DFT results

- gallium(III) arsenide, substitutional oxygen impurity at the arsenic site complexed with a substitutional silicon impurity at the gallium site, charge -1, spin 1/2, about Cs symmetry, nucleus: As with 4 Ga at 2.43 to 2.53 Å, 2.53 Å from the atom with the most spin, mean of 2 alike: r²SCAN on HSE06 geometries (remark: this charge is never the stable one; the isotropic part lacks core polarization; in a test radical the isotropic part was over 25% off the all-electron value) isotropic hyperfine coupling to arsenic-75 106 MHz, ⁷⁵As anisotropic hyperfine constant b (A∥ = a + 2b) 9.89 MHz